Computed values

At the PBE level, lead incorporated on the indium sublattice (Pb_In) (next to 4 Sb) in In3Ga3P2Sb4 in P2 (substitution level 1/6) shows a computed ε(lowest unoccupied) − ε(highest occupied) of 0.000 eV. According to PBE, KYF4 in R-3m has a K_0 of 49 GPa. According to PBE, the (100) surface of tetragonal Fe2As in P4/nmm (3.7 Å film) has a surface energy of 1.10 J m⁻². At the PBE level, the (11-20) surface plane of ordered Si0.25Ge0.75 in R3m (H-capped slab of thickness 8.0 Å) shows a computed E_gap of 1.12 eV. At the LDA level, a sheet of CdI2-type MgI2 in P-3m1 (2 layers) shows an IP of 6.59 eV. At the PBEsol level, a thin film exposing the (110) face of sodium iodide (ca. 11 Å thick, outermost sodium exchanged for lithium) shows an electron affinity χ of 2.76 eV. According to rev-vdW-DF2, the (0001) surface plane of Ir2ZnSi2 in P-3m1 (16.5 Å thick) has a near-Fermi-level density of states (DOS, window half-width ≈ 0.2 eV) of 0.355 states/eV per atom. According to PBEsol, the (001) surface plane of iron monoboride in Pnma (9.9 Å thick) has a surface energy of 3.34 J m⁻². According to PBEsol, the (001) surface plane of cubic rubidium tetrahydridoborate in F-43m (10.4 Å thick) has an IP of 6.41 eV. According to r²SCAN, the (11-20) surface plane of MgHg2STe2 in P3m1 (8.9 Å thick) has an average nearest-neighbor distance ⟨d_NN⟩ of 2.598 Å, a film thickness (nucleus to nucleus) of 7.534 Å and a minimum atomic pair distance r_min of 2.376 Å. At the PBEsol level, cation-ordered wurtzite Zn3WN4 shows a m_e* of 0.79 m₀. According to PBEsol, a neutral Ti vacancy in Ti2CN in R-3m (28-atom cell) has an average outward displacement of the defect's nearest neighbors of 0.073 Å and a max. displacement of host atoms of 0.093 Å. At the PBE level, Te substituting for S in a sheet of WS2 (1 in 24) (remark: doubtful) shows an electron affinity χ of 3.78 eV. At the LDA level, the (11-20) surface of Mg4SSe3 in P-6m2 (8.9 Å film) shows an electron affinity χ of 3.54 eV. According to HSE06@PBE, the (110) surface plane of ordered Sn0.5Si0.5O2 in C222_1 (15.8 Å thick) has an IP of 9.63 eV. At the PBE0@PBE level, the (100) surface plane of ordered Sn0.5Ge0.5O2 in P-42_1m (9.2 Å thick) shows an electron affinity χ of 5.74 eV. According to r²SCAN, the (100) surface plane of Y2Si3N4O3 melilite (3.8 Å thick) has an electron affinity χ of 2.08 eV. At the r²SCAN level, the (010) surface plane of PdNiGaAs in Pmn2_1 (11.3 Å thick) shows an average nearest-neighbor distance ⟨d_NN⟩ of 2.400 Å, a film thickness (nucleus to nucleus) of 10.29 Å and a minimum atomic pair distance r_min of 2.314 Å. At the r²SCAN level, Cd substituting for Ga in TlGaTe2 in I4/mcm (1 in 8) shows a unit-cell edge length a of 8.495 Å, a lattice constant c of 6.986 Å, a mean dopant–neighbour distance over the 4 closest atoms of 2.849 Å and an atomic volume change ΔΩ/Ω_0 of -0.789 %. According to HSEsol, the (0001) surface of SnO2 in P3221 (10.4 Å film) has an electron affinity χ of 5.31 eV. When SnO2 (P42/mnm) is measured, the electron affinity is 4.8 eV. According to PBEsol, the (10-10) surface plane of C14 Mg2Y in P6_3/mmc (10.4 Å thick) has a surface energy of 0.96 J m⁻². At the PET-OMAD-S+D3(BJ) (machine-learned potential) level, a sheet of gamma-GaSe in R3m (1 layer) shows a cleaving energy of 0.48 J m⁻². According to PBEsol, a sheet of BiSb5Se9 (remark: doubtful: the cell and its end members may not have kept one structure) has an E_mix (reference: Sb2Se3 and Bi2Se3 sheets of the same type) of -0.326 meV atom⁻¹. According to LDA, the neutral barium vacancy (V_Ba) (8-fold site) in Ba3SnS5 in I4/mcm (vs. pure elements, 36 atoms/cell) (remark: doubtful: it includes the strain energy of another functional's geometry) has a defect formation energy of 6.48 eV. At the PBE level, the (001) surface of TiSe in Pnma (12.3 Å film) shows a near-Fermi-level density of states (DOS, window half-width ≈ 0.2 eV) of 1.112 states/eV per atom. According to LDA, phosphorus incorporated on the nitrogen sublattice (P_N) (site 3 of 6) in AlB5N6 in Cm (substitution level 1/24) has a unit-cell edge length a of 13.92 Å, a b-axis lattice constant of 2.645 Å, a lattice constant c of 4.363 Å, a mean dopant–neighbour distance over the 4 closest atoms of 1.833 Å and an atomic volume change ΔΩ/Ω_0 of 3.439 %. At the LDA level, In2Ga4AsP5 in Cm (remark: doubtful: it includes the strain energy of another functional's geometry) shows an E_form of -0.30 eV per atom. At the r²SCAN level, Ba2SrHfTi2O9 in Cmmm shows a computed E_gap of 2.57 eV. At the HSE03 level, the (110) surface of zinc-blende GaAs in F-43m (6.0 Å film) shows a computed E_gap of 0.60 eV. Measurements on bulk GaAs (cubic, F-43m) find a band gap of 1.35 eV. At the PBE level, the (111) surface plane of L12 Ni3In (8.6 Å thick) shows a magnetic moment per atom of 0.21 μB per atom. At the r²SCAN level, the neutral silicon vacancy (V_Si) in 2H-carborundum in P6_3mc (supercell size: 36 atoms) shows a computed widest band gap in the vicinity of the Fermi level of 1.219 eV and a computed ε(lowest unoccupied) − ε(highest occupied) of 0.000 eV. Experimentally, undoped SiC (2H, P63mc) has a band gap of 3.3 eV (indirect). According to GW (G₀W₀@PBEsol), ordered Hf0.5Ti0.5O2 in I4_1/a has a computed E_gap of 5.13 eV. In experiments on Hf0.5Ti0.5O2 (orthorhombic, Pbcn), the optical gap is 3.42 eV (film, annealed, indirect allowed transition, XPS Hf:Ti 0.38:0.62, optical absorption).